Calculated properties

Compound; Symmetry; Case; Theory; Result
Li2TaNbO6; R3, No. 146; neutral missing Nb atom (VNb), 40 atoms per supercell; HSEsol; "computed widest gap near the Fermi level 1.622 eV; computed gap between filled and empty levels 0.000 eV; net spin moment of the cell 5 μB; largest spin moment on one atom 0.988 μB"
RuIrSi2; P4/mmm, No. 123; -; r²SCAN; "density of states within about 0.2 eV of the Fermi level 0.594 states/eV per atom; mean Fermi velocity 3.805 10⁵ m/s"